CoPt2 (I4/mmm) by r2SCAN → energy of the cheapest swap of two unlike atoms 0.56 eV
Y3Ru2Au (P4/mmm) by r2SCAN → energy of the cheapest swap of two unlike atoms 0.55 eV
Cu2ZnSiSe2S2 (Pc), elements: metals by r2SCAN → energy of the cheapest swap of two unlike atoms 0.22 eV
YFe2 (P63/mmc) by r2SCAN → energy of the cheapest swap of two unlike atoms 1.86 eV
Mn2Al2Ge (C2/m) by r2SCAN → energy of the cheapest swap of two unlike atoms -0.04 eV
TlNd3Te2 (Pnma) by r2SCAN → energy of the cheapest swap of two unlike atoms 0.26 eV
Fe2CoSn (F-43m) by r2SCAN → energy of the cheapest swap of two unlike atoms -0.33 eV
Sc8OsAu2 (C2/m) by r2SCAN → energy of the cheapest swap of two unlike atoms 1.00 eV
Ta8Fe (R-3), elements: metals by r2SCAN → energy of the cheapest swap of two unlike atoms -0.28 eV
TaMo2 (I4/mmm) by r2SCAN → energy of the cheapest swap of two unlike atoms 0.44 eV
SrLu2O4 (strontium lutetium oxide) (Pnma) by r2SCAN → energy of the cheapest swap of two unlike atoms 1.93 eV
Mo3Zn3N (Fd-3m) by r2SCAN → energy of the cheapest swap of two unlike atoms 2.06 eV